First-principles data

## Al3AsSb2 (space group I-4m2, tetragonal)
PET-OMAD-S (machine-learned potential) results
bulk modulus B: 54 GPa

## Cu3Ni (space group Pm-3m, cubic)
DFT (PBE) results
bulk modulus B: 154 GPa

## tetragonal sodium tantalate
DFT (PBEsol) results
bulk modulus B: 145 GPa

## C3Hf2Ti (space group I4/mmm, tetragonal)
PET-MAD-S 1.6 (machine-learned potential) results
bulk modulus B: 220 GPa